First-principles data

[r²SCAN+rVV10] Sc2HfTe4 (C2/m, No. 12): C11 = 131 GPa, C12 = 44.5 GPa, C13 = 20.7 GPa, C22 = 91.0 GPa, C23 = 28.9 GPa, C33 = 107 GPa
[r²SCAN] Sc3Hf2TiN6 (C2/m): C44 = 198 GPa, C55 = 180 GPa, C66 = 179 GPa, C15 = 4.2 GPa, C25 = -3.4 GPa, C35 = -2.5 GPa
[r²SCAN+rVV10] Bi9Sb (Cm): C11 = 46.7 GPa, C12 = 35.5 GPa, C13 = 25.6 GPa, C22 = 79.6 GPa, C23 = 14.3 GPa, C33 = 64.9 GPa
[r²SCAN+rVV10] In2Sn2Se5 (C2/m, No. 12): C11 = 26.6 GPa, C12 = 16.9 GPa, C13 = 16.0 GPa, C22 = 62.8 GPa, C23 = 32.3 GPa, C33 = 82.0 GPa
[r²SCAN] Zr13Co2 (P-1, No. 2): C24 = 1.1 GPa, C25 = 5.2 GPa, C26 = 6.6 GPa, C34 = 2.6 GPa, C35 = 8.8 GPa, C36 = -7.9 GPa
[r²SCAN] Nb4AlB (P4/mcc, No. 124): C11 = 286 GPa, C12 = 152 GPa, C13 = 125 GPa, C33 = 324 GPa, C44 = 138 GPa, C66 = 121 GPa
[r²SCAN+rVV10] Rb2KAlP2 (Ibam, No. 72): C11 = 32.8 GPa, C12 = 12.1 GPa, C13 = 8.0 GPa, C22 = 39.8 GPa, C23 = 15.7 GPa, C33 = 59.0 GPa
[r²SCAN] Sr4ScTi3O12 (Im-3m): C11 = 331 GPa, C12 = 93.6 GPa, C44 = 97.8 GPa
[r²SCAN] La2AuGe (P21/m, No. 11): C46 = 4.8 GPa
[r²SCAN] MgCu (Pm-3m, No. 221): C11 = 103 GPa, C12 = 64.2 GPa, C44 = 69.6 GPa
[r²SCAN+rVV10] Nd3AgSiSe7 (P63, No. 173): C11 = 105 GPa, C12 = 36.2 GPa, C13 = 44.9 GPa, C33 = 109 GPa, C44 = 31.5 GPa
[r²SCAN+rVV10] SbAsP2 (Cm, No. 8): C11 = 47.6 GPa, C12 = 15.8 GPa, C13 = 8.0 GPa, C22 = 132 GPa, C23 = 37.3 GPa, C33 = 34.5 GPa